DFT results

Formula; System; Theory; Remark; Result
H_i near the SiO2/4H-SiC(11-20) interface; 6.8 Å into the 4H-SiC from interface 1, bonded to 1 C + 1 Si at charge +1, bonded to 4 Si at charge -1, Fermi level at the VBM of 4H-SiC, against H2 molecules; r2SCAN; "one site in one model; not checked against measurements"; "formation energy (charge +1) 1.03 eV; formation energy (charge 0) 2.98 eV"
adsorbed Ta(CH3O)3 on Al-terminated Al3Ta(110) carrying 10.8 pre-adsorbed O per nm²; supercell area of 1.4 nm²; r²SCAN+rVV10//rev-vdW-DF2; "the same calculation in rev-vdW-DF2 missed its lab check on clean surfaces; the surface itself rearranges; the layer rearranges into a lower form than its reference"; "formation energy (against Ta(s), CH4(g), H2O(g) and H2(g)) -2.18 eV; change in adsorption energy from the clean surface (positive if weaker) -1.95 eV"
COOH adsorbed on C2H5-precovered Ru(10-15) with 5.9 C2H5 per nm²; supercell area of 1.35 nm²; optB88-vdW//rev-vdW-DF2; "the same calculation in rev-vdW-DF2 missed its lab check on clean surfaces; the layer rearranges into a higher form than its reference, and a lower one may exist; the layer has a lower arrangement that the search missed; the search may have missed a lower arrangement of the layer"; "formation energy (against H2O(g), CH4(g) and H2(g)) 1.30 eV; change in adsorption energy from the clean surface (positive if weaker) 0.61 eV"
C on Al's site near the interface of amorphous Al2O3 on amorphous InGaZnO4; 0.1 Å into the amorphous Al2O3 from interface 2, at a site bonded to 4 O, Fermi level at the VBM of amorphous InGaZnO4, against graphite and fcc Al; HSE06; "one site in one model; includes a wider rearrangement of the stack; not converged with the cell's size; a hybrid's energy for a metal is a doubtful reference; not checked against measurements"; formation energy (charge +1) 2.74 eV
Ni(PF3) adsorbed on Ni-terminated δ-Ni2Si(100) (axes b < a < c) precovered with 8.6 SiCl per nm²; 1.05 nm² cell; optB88-vdW//rev-vdW-DF2; "the same calculation in rev-vdW-DF2 missed its lab check on clean surfaces; the layer rearranges into a higher form than its reference, and a lower one may exist; the layer has a lower arrangement that the search missed"; "formation energy (against Ni(s), HF(g), PH3(g) and H2(g)) -1.72 eV; change in adsorption energy from the clean surface (positive if weaker) 1.42 eV"
CHCCHC on Rh(100); -; rev-vdW-DF2; this method missed its lab check; formation energy (against CH4(g) and H2(g)) 3.78 eV
cyclo[CH2CH2CHCHCH2CHCHCH] adsorbed on Ir(100); -; RPBE//rev-vdW-DF2; the same calculation in rev-vdW-DF2 missed its lab check; formation energy (against CH4(g) and H2(g)) 8.41 eV
Ni(tmeda)(C2H4)Cl adsorbed on Al-terminated NiAl(100); tmeda: tetramethylethylenediamine; optB88-vdW//rev-vdW-DF2; "the same calculation in rev-vdW-DF2 missed its lab check; a bond is so stretched that an adsorbate may be little more than its pieces; some starts fell apart, so it may be short-lived"; formation energy (against Ni(s), CH4(g), NH3(g), HCl(g) and H2(g)) 3.75 eV
O_i point defect near the interface of a-SiO2 on a-InGaZnO4; 5.7 Å into the amorphous InGaZnO4 from interface 1, bonded to 1 In + 1 O + 1 Zn at charge +2, bonded to 2 Ga + 1 In + 1 Zn at charge -2, Fermi level at the VBM of amorphous InGaZnO4, against O2 molecules; HSE06; "one site in one model; the defect moves or rebonds away from this site; not checked against measurements"; "formation energy (charge 0) 1.29 eV; formation energy (charge -1) 3.73 eV"
Al(CH3)I adsorbed on Al/Cu-terminated η2-CuAl(001) (axes b < c < a); -; RPBE//rev-vdW-DF2; the same calculation in rev-vdW-DF2 missed its lab check; formation energy (against Al(s), CH4(g), HI(g) and H2(g)) -0.90 eV
C2H5 adsorbed on Mo(110) already carrying 10.7 F adatoms per square nanometre; supercell area of 1.12 nm²; RPBE//rev-vdW-DF2; "the same calculation in rev-vdW-DF2 missed its lab check on clean surfaces; the layer rearranges into a higher form than its reference, and a lower one may exist; the layer has a lower arrangement that the search missed"; "formation energy (against CH4(g) and H2(g)) 1.77 eV; change in adsorption energy from the clean surface (positive if weaker) 0.45 eV"
interstitial hydrogen in amorphous indium antimony oxide (In:Sb = 5:1); averaged over sites, Fermi level at E_C, chemical potential from ½H2; r2SCAN; "a learned potential made the glass; not checked against measurements"; "formation energy (charge +1) -1.37 eV; formation energy (charge -1, counting only the hydride at -1) 1.77 eV"
Hf/N-terminated HfN(100) with adsorbed CHCCH; -; optB88-vdW//rev-vdW-DF2; the same calculation in rev-vdW-DF2 missed its lab check; formation energy (against CH4(g) and H2(g)) 3.62 eV
interstitial C near the interface of amorphous Al2O3 on amorphous InGaZn4O7; 1.8 Å into the amorphous InGaZn4O7 from interface 1, bonded to 3 O at charge +4, bonded to 1 O + 2 Zn at charge 0, Fermi level at the VBM of amorphous InGaZn4O7, against graphite; HISS; "one site in one model; not checked against measurements"; "formation energy (charge +1) 1.48 eV; formation energy (charge 0) 4.79 eV"
near-interface Ga_Si in the SiO2/Si3N4 system; 1.1 Å into the amorphous SiO2 from interface 2, at a site bonded to 1 N + 3 O, Fermi level at the VBM of amorphous Si3N4, against α-Ga and Si; HSE06; "one site in one model; a hybrid's energy for a metal is a doubtful reference; not checked against measurements"; "formation energy (charge 0) 4.41 eV; formation energy (charge -1) 4.54 eV"
O-site N near the a-HfO2/a-In3GaZn2O8 interface; 0.5 Å into the amorphous HfO2 from interface 1, at a site bonded to 2 Hf + 1 In + 1 Zn, Fermi level at the VBM of amorphous In3GaZn2O8, against N2 molecules and O2 molecules; HISS; "one site in one model; includes a wider rearrangement of the stack; not checked against measurements"; formation energy (charge +1) 3.14 eV